Computed values

Mg2IrSn (space group P63/mmc); r2SCAN, from the optical spectrum; free-carrier plasma energy: 4.88 eV